DFT results

Crystal  Space group  System  Method  Result
KAuSe  Cmcm, No. 63  -  r2SCAN  calculated energy band gap 2.23 eV
BaSr₂CaPt  P4/mmm, No. 123  -  PBEsol  B_0 25 GPa
LaTiPt₂Zn  I4̄m2, No. 119  -  HSE06  volume per atom 19.9 Å³/atom
Ca₂AuO₂Br  R3̄m, No. 166  (0001) biaxial strain, ε = -3%  LDA  total energy per atom referenced to zero strain 14.89 meV/atom; average in-plane normal stress (+ tensile, − compressive) -4.389 GPa